crystal	space group	system	functional	remark	result
LN-type SnZnO3	-	(01-15) slab	r²SCAN	may be polar	specific surface energy 1.65 J/m^2
Cd2MgO3	Cmc21	-	derived from AMSET without the carriers' screening of phonons (r2SCAN's bands fitted to HSE06's, with spin-orbit coupling), and from the phonons' Boltzmann equation (r2SCAN)	-	ZT_max (p-type, T = 900 K, κph scaled from 300 K) 0.111
Bi3Sr7O2	I4/mmm	-	r2SCAN+rVV10	-	crystal density 5.94 g/cm^3; E_hull (compound itself excluded from the hull) 54 meV per atom; cohesive energy Ec 3.97 eV per atom; density of states at the Fermi energy 0.32 per eV per atom
VNbB4	P6/mmm	-	linear response in r2SCAN	-	EPC constant λ calculated with r2SCAN 0.50
Cu3NaO2	Ibam	-	Boltzmann equation in the hybrid HSE06	-	HSE06 coherence fraction κC/(κP + κC) at 300 K 3.68 %; ratio of maximum to minimum directional lattice thermal conductivity at 300 K from the Boltzmann transport equation with HSE06 1.97; lowest directional lattice thermal conductivity at 300 K from the Boltzmann transport equation with HSE06 4.17 W/(m K); HSE06 average phonon linewidth-to-frequency ratio at 300 K 1.8 %; average lattice thermal conductivity at 300 K from the Boltzmann transport equation (HSE06) 6.39 W/(m K)
Y3AuAl3	Cmcm	start: r²SCAN	G₀W₀@r2SCAN	-	hot-electron lifetime at 2 eV (G0W0) 3.6 fs; hot-electron inelastic mean free path at 2 eV calculated with G0W0 1.4 nm; inelastic lifetime τ of 2 eV holes in the G0W0 approximation 2.3 fs; G0W0 hole inelastic mean free path at 2 eV 0.8 nm; hot-electron inelastic mean free path at 5 eV calculated with G0W0 0.3 nm
Ti5ON4	I4/m	-	r²SCAN	-	electrical resistivity due to phonon scattering at 300 K in the direction of highest conductivity, calculated with r²SCAN 18.80 micro-ohm cm; r2SCAN electrical resistivity anisotropy ratio (max/min) 2.05; ρph(77 K) from Ziman's formula with r2SCAN 2.30 micro-ohm cm; temperature coefficient of resistivity (TCR) due to electron-phonon scattering at 300 K, calculated with r2SCAN 0.420 % per K; Drude momentum relaxation time at T = 300 K calculated with r²SCAN 5.1 fs; r2SCAN plasma frequency 5.81 eV
BiSn2Na2	Cmmm	-	r2SCAN+rVV10	-	magnetic moment 0.00 μB/atom